First-principles data

Formula  Case  Theory  Remark  Change in adsorption energy relative to the clean surface (positive = weaker binding) [eV]
Ru(PhEt) adsorbed on Ru(10-15) precovered with 13.3 O per nm²  1.35 nm² cell, PhEt: ethylbenzene  optB88-vdW//rev-vdW-DF2  the same calculation in rev-vdW-DF2 missed its lab check on clean surfaces; an adsorbate's ring lies on the surface, and has nearly left its metal; the search may have missed a lower arrangement of the layer; it binds differently on the clean surface  1.27
Zn atom adsorbed on Rh(111) at a Zn precoverage of 15.9 nm⁻²  1.57 nm² cell  RPBE//rev-vdW-DF2  the same calculation in rev-vdW-DF2 missed its lab check on clean surfaces; the clean surface's cell may differ in width  1.15